First-principles data

Task: estimate the r2SCAN+rVV10 result for the band of the symmetric Si-Cl stretch of Cl bonded to Si (one mode per cell) at the reacting site after the step SiH2Cl2(g) → SiHCl2* + H* (at two bonded surface atoms (bare Ge and bare Ge)) on Ge(110) with adsorbed H covering the rest of the surface (1.4 nm² surface cell) (remark: the product may have lower forms).
Answer: harmonic wavenumber 517 cm-1 and harmonic wavenumber with D in place of H 507 cm-1

Task: estimate the LAK ΔSCF on r2SCAN geometries result for an In atom (neighbours O at 2.11, 2.12, 2.16, 2.19, 2.23 and 2.34 Å; nearest metal Ga at 3.03 Å) in amorphous InGaZnO_x (In/Ga/Zn molar ratio 2/2/1) (sample 7, generated by quenching, no defect introduced) (remark: not checked against measurements; a learned potential made the glass).
Answer: core-level In 3d binding-energy shift (relative to its element's mean in the defect-free film) -0.17 eV

Task: estimate the rev-vdW-DF2 result for CHCCH* → CHC* + CH* on Ir(111) (remark: this method missed its lab check).
Answer: activation barrier from the adsorbed reactant 1.25 eV

Q: What does harmonic transition-state theory on rev-vdW-DF2 give for dissociation of adsorbed SiCl₃F into SiCl₃* and F* on Si-terminated TaSi₂(101̄2) (remark: this method missed its lab check on barriers; the saddle is mainly another motion than the bond's breaking)?
A: The log10 of the forward rate constant in s⁻¹ (200 °C) is 5.3, the log10 of the forward rate constant in s⁻¹ (300 °C) is 6.5, the log10 of the forward rate constant in s⁻¹ (400 °C) is 7.3, the log10 of the backward rate constant in s⁻¹ (300 °C, per site at unit coverages) is 2.4 and the log10 of the reaction probability per collision from the gas (300 °C) is -6.5.